OH-terminated amorphous Al₂O₃ (7.2 OH nm⁻²), F atom (bonded to Cl; one of 2 alike) of intact adsorbed ClF3, coverage 0.90 × 10¹⁴ cm⁻²; r2SCAN on r2SCAN+rVV10 geometries (remark: one small patch, and a learned potential made the glass; the surface is metastable, as it has a lower form; at best metastable, as a reacted form is lower); Bader charge on F in the ground state -0.45 e; initial-state ΔBE(F 1s) range across like atoms (max − min) 0.13 eV
SiO₂ (amorphous, dried, strained and exposed Si, free OH: 1.4/nm²), F atom (bonded to Si of the surface) of reacted BF3 (split into BF2 (on O) and F (on Si)), coverage 0.69 × 10¹⁴ cm⁻²; r2SCAN on r2SCAN+rVV10 geometries (remark: one small patch, and a learned potential made the glass; the surface is metastable, as it has a lower form; other products may be lower); Bader charge on F in the ground state -0.84 e; net Bader charge of the core-ionized fluorine atom, core-hole charge included 0.01 e; extra electrons in the adsorbate's Bader volumes with the core hole relative to the ground state (overestimate of charge transfer) 0.15
monoclinic HfO₂(1̄11) hydroxylated to 2.3 bridged and 2.3 terminal OH groups/nm², F atom (in ClF, which has no bond to the surface; bonded to Cl; accepting an H bond from O) of reacted ClF3 (split into ClF2 (on Hf) and F (on Hf)), coverage 0.76 × 10¹⁴ cm⁻²; r2SCAN on r2SCAN+rVV10 geometries (remark: other products may be lower); Bader charge on F in the ground state -0.47 e